compound  system  theory  remark  core-level Cl 2p3/2 binding energy (from the vacuum level of the adsorbate-free surface, calibrated to one measured line) [eV]
clean Si0.5Ge0.5(100)-p(2×2) with buckled dimers  Cl atom (bonded to Hf; one of 2 alike) of intact adsorbed HfCl4, adsorbate coverage of 0.82 per nm²  HSE06 ΔSCF on r2SCAN+rVV10 geometries  its lab check passed, but had no case like this; one random arrangement of the alloy; less sure, as electrons probably drifted into a level that the hole pulls down  203.71